According to DFT (r2SCAN), Li₂CuSn (space group F-43m, no. 216) has a NN Li–Cu separation of 2.71 Å, a nearest-neighbour spacing d(Li–Li) of 2.71 Å and a NN Li–Sn separation of 2.71 Å.

According to r2SCAN+rVV10, CeYbSe₃ (space group Cmcm, no. 63) has a NN Yb–Se separation of 2.74 Å and a NN Ce–Se separation of 2.89 Å.

At the DFT (r2SCAN) level, ErAgSn (space group P63mc) shows a NN Ag–Sn separation of 2.79 Å and a NN Er–Ag separation of 3.01 Å.

According to DFT (r2SCAN), NiTi₃Te₆ (space group R-3, no. 148) has a NN Ni–Te separation of 2.70 Å and a NN Ti–Te separation of 2.78 Å.